DFT results

Within r²SCAN+rVV10, Ca₂O₉Sr₆Y in No. 148 is found to have a bulk modulus K of 108 GPa. LiCu2Sn in Pmmn was studied in r2SCAN meta-GGA, where its bulk modulus K equals 83 GPa.